Computed values

At the mBEEF level, the (101) surface of Y-Au-Al compound Y$_5$Au$_4$Al [P4/mmm] (thickness t = 13.9 Å) shows a work function of 3.62 eV. According to HSE06, the (110) surface of Sr-Ca-Al compound SrCa$_2$Al [P4mm] (thickness t = 8.2 Å) has a work function of 2.94 eV. At the HSE06 level, the (110) surface of Ca-La-Au-Zn compound CaLaAuZn [F$\bar{4}$3m] (thickness t = 5.2 Å) shows a work function of 2.86 eV. According to PBEsol, the (0001) surface of Ba-Ca compound Ba$_2$Ca$_7$ [P$\bar{3}$1m] (thickness t = 9.7 Å) has a work function of 2.78 eV. At the r2SCAN level, the (001) surface of Sc$_3$SiSe [P2$_1$/m] (thickness t = 15.1 Å) shows a work function of 3.11 eV. According to r²SCAN+SOC, the (100) surface of LaAuZn2Ge [I4mm] (4.2 Å film) has a work function of 3.97 eV. According to r2SCAN, the (010) surface of calcium gallium silicide Ca$_2$GaSi [Amm2] (thickness t = 8.8 Å) has a work function of 3.27 eV. According to HSE06, the (110) surface of Co-Zn-Ga compound Co$_4$ZnGa$_3$ [P4/mmm] (thickness t = 8.0 Å) (remark: doubtful) has a work function of 4.44 eV. According to r2SCAN, the (10$\bar{1}$0) surface of Rh-Al compound RhAl$_2$ [P$\bar{6}$2m] (thickness t = 12.3 Å) has a work function of 4.65 eV. At the PBEsol level, a (001)-oriented film of niobium vanadium carbide Nb$_2$VC$_2$ (thickness t ≈ 11 Å (ordered-cell indices), Ta substitution at the outermost V sites) shows a work function of 3.19 eV. According to optPBE-vdW, the (010) surface of Sc-Mo compound ScMo$_5$ [Cmmm] (thickness t = 9.6 Å) has a work function of 4.16 eV. At the PBEsol level, the (10$\bar{1}$0) surface of yttrium gold aluminum silicide Y$_3$AuAl$_3$Si$_2$ [P$\bar{6}$2m] (thickness t = 6.0 Å) shows a work function of 3.06 eV. According to PBEsol, the (100) surface of PtPd4Ni4 [I4/mmm] (8.0 Å film) has a work function of 4.74 eV. At the vdW-DF-cx level, the (111) surface of iridium aluminum boride Ir$_6$Al$_2$B [Fm$\bar{3}$m] (thickness t = 4.5 Å) shows a work function of 5.19 eV. According to PBEsol, the (110) surface of zirconium niobium oxide ZrNbO$_4$ [I4$_1$md] (thickness t = 4.8 Å) has a work function of 3.80 eV. At the HSE06 level, the (11$\bar{2}$0) surface of NiAs-type NbS [P6$_3$/mmc] (thickness t = 6.5 Å) shows a work function of 3.89 eV.